Calculated properties

hexagonal Sr(0001) on top of cubic C(111)
functional: r2SCAN+rVV10
minimum interfacial distance: 2.54 Å

P63/mmc Nb2AlC(0001) on P63mc ZnO(10-10)
functional: r2SCAN+rVV10
minimum interfacial distance: 2.03 Å
dipole-induced potential shift at the interface: 0.266 eV

trigonal PtSe2(0001) on top of hexagonal BN(0001)
functional: r2SCAN+rVV10
minimum interfacial distance: 3.44 Å
dipole-induced potential shift at the interface: 0.285 eV

rhombohedral Ni3Se2(10-11) on top of cubic C(111)
functional: r2SCAN+rVV10
minimum interfacial distance: 1.94 Å

fcc Au(110) on top of rhombohedral Ge4As2Te7(0001)
functional: r2SCAN+rVV10
minimum interfacial distance: 2.68 Å
dipole-induced potential shift at the interface: 0.729 eV

Pnma Co2Si(001) on R-3m RbSmO2(0001)
functional: r2SCAN+rVV10
minimum interfacial distance: 3.42 Å
dipole-induced potential shift at the interface: 3.02 eV

hexagonal Co(10-11) on top of orthorhombic AlGaN2(010) [wurtzite (10-10)]
functional: r2SCAN+rVV10
minimum interfacial distance: 2.09 Å
dipole-induced potential shift at the interface: 0.169 eV

tetragonal CuMnAs(001) on top of orthorhombic Sb2S3(100)
functional: r2SCAN+rVV10
minimum interfacial distance: 2.26 Å
dipole-induced potential shift at the interface: -0.279 eV

B2 PrMg(110) on top of tetragonal PbTiO3(100)
functional: r2SCAN+rVV10
minimum interfacial distance: 2.06 Å
dipole-induced potential shift at the interface: -0.0190 eV

α-V2C(110) on top of cubic Ge(110)
functional: r2SCAN+rVV10
minimum interfacial distance: 2.47 Å
dipole-induced potential shift at the interface: -0.812 eV

fcc Pb(111) on top of orthorhombic CaCl2(010), fit 3
functional: r2SCAN+rVV10
minimum interfacial distance: 3.43 Å
dipole-induced potential shift at the interface: -0.705 eV

trigonal Ag2F(01-11) on top of orthorhombic ZnSb(001)
functional: r2SCAN+rVV10
minimum interfacial distance: 1.98 Å
dipole-induced potential shift at the interface: 0.288 eV

monoclinic NbSb2(001) on top of tetragonal MgSiAs2(110)
functional: r2SCAN+rVV10
minimum interfacial distance: 2.49 Å
dipole-induced potential shift at the interface: -0.459 eV

P6/mmm LaGa2(0001) on P43212 SiO2(100)
functional: r2SCAN+rVV10
minimum interfacial distance: 2.31 Å
dipole-induced potential shift at the interface: -1.32 eV

B2 HoRh(111) on top of monoclinic Sc2Si2O7(010)
functional: r2SCAN+rVV10
minimum interfacial distance: 2.21 Å
dipole-induced potential shift at the interface: 0.945 eV

tetragonal ZrAl3(101) on top of half-Heusler LiZnP(110)
functional: r2SCAN+rVV10
minimum interfacial distance: 2.46 Å
dipole-induced potential shift at the interface: 0.824 eV

trigonal ZrTe2(0001) on top of tetragonal RbAlF4(100), fit 2
functional: r2SCAN+rVV10
minimum interfacial distance: 3.16 Å
dipole-induced potential shift at the interface: 0.131 eV

tetragonal ZrS(001) on top of orthorhombic CaSO4(010)
functional: r2SCAN+rVV10
minimum interfacial distance: 2.69 Å
dipole-induced potential shift at the interface: 0.385 eV

Im-3m V(110) on Fd-3m Ca2Nb2O7(110)
functional: r2SCAN+rVV10
minimum interfacial distance: 1.75 Å
dipole-induced potential shift at the interface: 1.57 eV

trigonal TiSe2(0001) on top of tetragonal ZnGeP2(101)
functional: r2SCAN+rVV10
minimum interfacial distance: 2.31 Å
dipole-induced potential shift at the interface: 0.681 eV

α2-Ti3Al(10-10) on top of zinc-blende ZnTe(110)
functional: r2SCAN+rVV10
minimum interfacial distance: 2.51 Å
dipole-induced potential shift at the interface: 0.0174 eV

fcc Ag(100) on top of cubic MgRh2O4(100)
functional: r2SCAN+rVV10
minimum interfacial distance: 2.20 Å
dipole-induced potential shift at the interface: -1.12 eV

P63/mmc Ta2AlC(0001) on Ima2 Ca2Al2O5(110)
functional: r2SCAN+rVV10
minimum interfacial distance: 1.92 Å
dipole-induced potential shift at the interface: 1.82 eV

hexagonal Mg(0001) on top of monoclinic Ba3P14(011)
functional: r2SCAN+rVV10
minimum interfacial distance: 2.55 Å
dipole-induced potential shift at the interface: 0.328 eV